Calculated properties

At the GGA-PBEsol level, monoclinic MgSn3O4 (No. 6) shows an E_form of -1.55 eV/atom. According to DFT-LDA, hexagonal Zr3O (No. 182) has an average DOS within approximately ±0.2 eV of the Fermi level of 0.735 states/eV per atom.